DFT results

PBE0@PBE predicts that a sheet of NbS2Cl2 [C2/m] (1 layer) has an EA of 3.10 eV. DFT-PBEsol gives the (110) surface of Si2N2O [Cmc21] (4.7 Å film) an EA of 3.44 eV. DFT-PBE predicts that a (001) slab of high-temperature clinoenstatite (MgSiO3) [No. 15] (t_film = 5.0 Å) has an EA of 2.54 eV. DFT (LDA) predicts that an Al-on-Ge substitution (AlGe) in a sheet of GeTiO3 (1 in every 6 substituted) (remark: doubtful) has an EA of 4.58 eV. DFT-PBE predicts that a (001) slab of zinc tin oxide (ZnSnO3) [No. 12] (t_film = 12.0 Å) has an EA of 6.11 eV. DFT-PBE predicts that a sheet of AlBP2 has an EA of 3.51 eV. DFT (LDA) gives the (100) surface of InAl4P3As2 [Imm2] (8.0 Å film) an EA of 4.39 eV. r²SCAN+D3(BJ) predicts that an ultrathin sheet of Sb2S3 [No. 12] (number of layers: 2) has an EA of 4.75 eV. DFT-PBE gives a (010) slab of lithium scandium bismuth sulfide (Li2ScBiS4) [No. 12] (t_film = 9.5 Å) an EA of 3.93 eV. PBE+D3 gives a (100) slab of potassium copper sulfide (KCu3S2) [No. 12] (t_film = 13.2 Å) an EA of 3.10 eV. PBEsol+D3 predicts that an ultrathin sheet of Bi3SbTe6 [No. 8] (number of layers: 2) has an EA of 4.51 eV. DFT-PBEsol predicts that a (001)-oriented cotunnite SrF2 surface (t_film = 14.8 Å) has an EA of 1.01 eV.